First-principles data

| crystal | symmetry | system | theory | remark | result |
|---|---|---|---|---|---|
| trigonal Te | P3121 | Sn on Te's site | r2SCAN+rVV10 | - | shortest Sn–Te bond length, q = -1 2.91 Å; distance of the Sn atom from the lattice site, charge -1 0.18 Å; shortest Sn–Te bond length, q = -2 2.93 Å; distance of the Sn atom from the lattice site, charge -2 0.19 Å |
| Sn_Mo point defect in suspended monolayer 2H-MoTe<sub>2</sub> | - | - | HSE06 | such sites, shapes and spins missed their lab check | nearest-neighbor Sn–Te distance in charge state -2 2.87 Å; Bader partial charge on the Sn atom, cell charge -2 0.96 e |